DFT results

[r2SCAN] BaSrNiSbO6 [F-43m], +2% biaxial strain in the (001) plane: N(E) within ~0.2 eV of E_F = 0.172 states/eV per atom, elastic strain energy = 8.034 meV/atom, average in-plane stress (tensile positive) = 5.314 GPa
[r2SCAN+D3(BJ)-ATM] Cu2GeO3 [Imm2, #44]: N(E) within ~0.2 eV of E_F = 0.097 states/eV per atom
[r2SCAN] Ge2Te [Cmcm, #63], on the lattice of Si2Te: N(E) within ~0.2 eV of E_F = 0.159 states/eV per atom
[HSEsol] Ba2Pt3CuSn4 [P-4m2, #115]: N(E) within ~0.2 eV of E_F = 0.410 states/eV per atom
[WC] V2Si [I4/mmm, #139]: N(E) within ~0.2 eV of E_F = 0.598 states/eV per atom, avg. Fermi velocity v_F = 3.285 10⁵ m/s
[WC] Fe2InN [P63/mmc, #194]: N(E) within ~0.2 eV of E_F = 0.444 states/eV per atom, spin polarization near E_F = -13.01 %, maximum site-projected spin moment = 0.853 Bohr magnetons
[LDA] Zr3Ti3Sn2Ge [P-62m, #189]: N(E) within ~0.2 eV of E_F = 0.575 states/eV per atom
[vdW-DF-C09] Ta2Nb2VC5 [R3m], +1.5% biaxial strain in the (0001) plane, other dimensions held: N(E) within ~0.2 eV of E_F = 0.392 states/eV per atom
[PBEsol] NiPd2CuSn2 [Immm, #71], on the lattice of NiAu2CuSn2: N(E) within ~0.2 eV of E_F = 0.628 states/eV per atom
[WC] Cu2CoAl4 [P4/mmm, #123]: N(E) within ~0.2 eV of E_F = 0.412 states/eV per atom
[HSE06] Ag2Cu4Al [R3m]: N(E) within ~0.2 eV of E_F = 0.216 states/eV per atom
[r2SCAN+SOC] ordered ReSSe0.5Te0.5 [Pm, #6]: N(E) within ~0.2 eV of E_F = 0.303 states/eV per atom
[LDA] TiTa2C [Cmmm, #65]: N(E) within ~0.2 eV of E_F = 0.551 states/eV per atom, avg. Fermi velocity v_F = 3.140 10⁵ m/s
[mBEEF] SrTaSb2 [R-3m, #166]: N(E) within ~0.2 eV of E_F = 0.645 states/eV per atom, avg. Fermi velocity v_F = 3.539 10⁵ m/s
[PBEsol] Zn3PrBi2 [P-3m1, #164], +3.6% biaxial strain in the (0001) plane: N(E) within ~0.2 eV of E_F = 1.550 states/eV per atom, spin polarization near E_F = 78.70 %, maximum site-projected spin moment = 2.124 Bohr magnetons, elastic strain energy = 19.64 meV/atom, average in-plane stress (tensile positive) = 3.700 GPa
[r2SCAN+rVV10] SnTaMoS6 [P3m1, #156]: N(E) within ~0.2 eV of E_F = 0.332 states/eV per atom